Computed values

DD-RSH-CAM run on α-calcium difluoride, O_i finished: nearest-neighbour O–F distance, charge state +2 = 1.34 Å, nearest-neighbour O–F distance, charge state +1 = 1.34 Å, nearest-neighbour O–F distance, charge state 0 = 2.35 Å
r2SCAN+rVV10 run on shorted SrRuO3(001)/PbTiO3(001)/SrRuO3(001) MFM stack (tetragonal P4mm ferroelectric, RuO2 electrode termination), 17 cation planes thick, ending in PbO, cubic perovskite SrRuO3 strained to fit the film, abrupt single-domain model, planes counted from the interface that the polarization points away from (remark: not checked against measurements) finished: Bader charge averaged over the cations in cation plane 1 = 1.46 e, Bader charge averaged over the cations in cation plane 2 = 2.31 e, Bader charge averaged over the cations in cation plane 3 = 1.44 e, Bader charge averaged over the cations in cation plane 4 = 2.31 e, Bader charge averaged over the cations in cation plane 5 = 1.43 e, Bader charge averaged over the cations in cation plane 6 = 2.31 e
HSE run on W-substitutional Si in freestanding ML WSi2N4 (remark: may be a broken-symmetry spin state; such sites, shapes and spins missed their lab check) finished: spin magnetic moment per supercell, charge state 0 = 0.0 μB
r2SCAN+rVV10 run on 1,3-dimethylimidazol-2-ylidene adsorbed on bare Cu(111), coverage 1.14 per nm², intact finished: shortest bond length between an C atom of the adsorbate and an Cu atom of the surface = 1.98 Å, largest change in C–H bond distance upon adsorption = 0.011 Å
rev-vdW-DF2 run on atomic P adsorbate on the Si-terminated PtSi(011) slab (axis setting b < a < c) finished: closest P(ads)–Si(surf) contact = 2.22 Å, closest P(ads)–Pt(surf) contact = 2.47 Å
r2SCAN+rVV10 run on SrTiO3 (perovskite, 8 f.u. cell, 3 Y in place of Sr, 3 Al in place of Ti), one quasi-random cell, stress-free, space group P1, pseudocubic axes a ≤ b ≤ c (remark: not checked against measurements; the cell is polar, so this may be a frozen ferroelectric's response; omits the quantum motion that keeps real SrTiO3 non-polar; includes local shifts around the defects) finished: ionic polarisation using formal charges = 9.2 μC/cm2
ωB97M-V/C-PCM//B3LYP-D4 run on aqueous reaction SiF3(OSi(OSiH3)3) + H3PO4 → SiF3(OP(O)(OH)2) + Si(OH)(OSiH3)3, undissociated molecules at 1 mol/L in pure water, no explicit solvent (remark: checked against only a few measurements) finished: reaction free energy at 25 °C = 20.7 kJ/mol
rev-vdW-DF2//r2SCAN+rVV10 run on AlMe2(OiPr) adsorbed on β-Si3N4(0001) with 6.0 F and 6.0 NH per nm², coverage 0.67 per nm², reacted: split into AlC4H10OF (with F from the surface, on F) and CH3 (on Si), 1 Al-C bond opened (remark: not checked against measurements; counts from the monomer, though the vapour can be largely dimers; other products may be lower) finished: E_ads for reactive adsorption from the gas phase (negative if exothermic) = -1.21 eV